First-principles data

1. MgZn$_7$Se$_8$ [F$\bar{4}$3m], Ar in an interstitial position, an ordered alloy: DD-RSH-CAM (remark: a lower state may be missing; this method missed its lab check) only stable charge 0.00 e
2. Ge4Se3S [P-1], vanadium (V, which isn't a vacancy) on Ge's site, an ordered alloy, on the 2i site with 1 S + 2 Se neighbours at a mean 2.53 Å: DD-RSH-CAM (remark: this method missed its lab check) only stable charge 0.00 e
3. Al2SbAs [P-4m2], Gd on Al's site, an ordered alloy: r2SCAN+rVV10 with HSE06 band edges only stable charge 0.00 e
4. rhombohedral Bi2Te3 [R-3m], interstitial Ar: DD-RSH-CAM (remark: a lower state may be missing; this method missed its lab check) only stable charge 0.00 e
5. BiSbTe3 [P2/m], In on Bi's site, an ordered alloy: DD-RSH-CAM (remark: a further charge may be stable; this method missed its lab check) only stable charge 0.00 e
6. tetragonal PbTiO3 [P4mm], interstitial Pt: r2SCAN with HSE06 band edges (remark: a lower state may be missing; a further charge may be stable) only stable charge 2 e
7. luzonite Ga$_3$AlAs$_4$, Ga-site La, an ordered alloy: DD-RSH-CAM only stable charge 0.00 e